Computed values

When the (001) surface of scandium(III) telluride (Sc<sub>2</sub>Te<sub>3</sub>) in Fddd (outermost layer ScTe<sub>2</sub>, subsurface Sc<sub>2</sub>Te<sub>2</sub>, from the bulk band edges) is calculated with r2SCAN+rVV10, the electron affinity χ is 4.7 eV.
When the (11-20) surface of delafossite CuLaO<sub>2</sub> in R-3m (outermost layer CuLaO2, subsurface CuLaO2, from the bulk band edges) is calculated with DFT-r2SCAN, the electron affinity χ is 1.2 eV.
When the (001) surface of orthorhombic chromium vanadate (outermost layer half a layer of Cr, subsurface O, from the bulk band edges) is calculated with r2SCAN+U, the electron affinity χ is 4.1 eV.
We ran DFT-r2SCAN on the (21-30) surface of Rb2PdC2 in P-3m1 (ending in Rb over PdC2, from the bulk band edges) and found that its electron affinity χ is 1.3 eV.